Sr₆SeTe₅ in C2/m, no. 12, (0 1 0)-oriented surface, 13.9 Å thick; PBEsol; valence band maximum below the vacuum level 4.26 eV
TiBaO₃ in C2/m, no. 12, (0 0 1)-oriented surface, 12.1 Å thick; optPBE-vdW; valence band maximum below the vacuum level 6.17 eV
HfBaP₂ in R3̄m, no. 166, (112̄0)-oriented surface, 3.9 Å thick; r2SCAN; valence band maximum below the vacuum level 3.95 eV
Cu₂TeSe₃ in Cc, no. 9, (0 1 0)-oriented surface, 17.1 Å thick; r2SCAN; valence band maximum below the vacuum level 4.85 eV
Ba₂SiO₂S₂ in P2₁/m, no. 11, (0 1 0)-oriented surface, 12.1 Å thick; MS-PBEl; valence band maximum below the vacuum level 5.29 eV
PbLaSbO₆ in P312, no. 149, (112̄0)-oriented surface, 5.5 Å thick; HISS; valence band maximum below the vacuum level 8.41 eV
BeZn2Te3 in Imm2, (100) surface, 10.4 Å film; PBEsol; valence band maximum below the vacuum level 5.19 eV
HgAg₂GeSe₂Te₂ in Fmm2, no. 42, (1 1 0)-oriented surface, 15.3 Å thick; HSE06; valence band maximum below the vacuum level 5.68 eV